r2SCAN predicts that HgSnS3 [P21/m] has an E_f of -0.35 eV atom⁻¹.

DD-r2SCANH with spin-orbit coupling gives Cu2GaBSe4 [I-4] a calculated bandgap energy of 2.00 eV.